First-principles data

We ran HSE06 on Sb substituting for Te (site 3 of 8) in CdHg7Te8 (Cm) (1 in 24) and found that its theoretical E_LUMO − E_HOMO is 0.000 eV.
We ran PBEsol on Si substituting for Sb in a sheet of SbSe2 (1 in 12) and found that its theoretical E_LUMO − E_HOMO is 0.000 eV.
We ran PBEsol on monoclinic In₂PAs (Cm) and found that its theoretical E_LUMO − E_HOMO is 0.060 eV.
When a neutral Al vacancy in Ti6Al2O (Fm-3m) (36-atom cell) is calculated with LC-ωPBE, the theoretical E_LUMO − E_HOMO is 0.000 eV and the largest on-site spin moment is 0.738 Bohr magnetons.